Simulation summary

We ran HSE12s on ScMnCo4 in F-43m and found that its net moment is 2.0 μB/atom. We ran r2SCAN+D3(BJ)-ATM on spinel MgV₂O₄ in Fd3̄m (+3% biaxial strain in the (001) plane) (remark: not the ground state) and found that its net moment is 0.6 μB/atom. When rhombohedral intermetallic Fe₂Ni₂Al in R3̄m is calculated with TM, the net moment is 1.2 μB/atom. When cubic KBaV₂O₆ (potassium barium vanadium oxide) in Fm3̄m (on the lattice of KBaTa2O6) is calculated with DFT-LDA, the net moment is 0.0 μB/atom. We ran r2SCAN+rVV10 on BeMn3Te4 in P3m1 (on the lattice of BeCd3Te4) and found that its net moment is 1.9 μB/atom. When HgRhF6 in R-3 is calculated with vdW-DF-C09, the net moment is 0.1 μB/atom. When cubic ScVF₆ (scandium vanadium fluoride) in Fm3̄m is calculated with vdW-DF-cx, the net moment is 0.2 μB/atom. We ran r2SCAN meta-GGA on rhombohedral CsReCl₆ (cesium rhenium chloride) in R3̄ and found that its net moment is 0.2 μB/atom.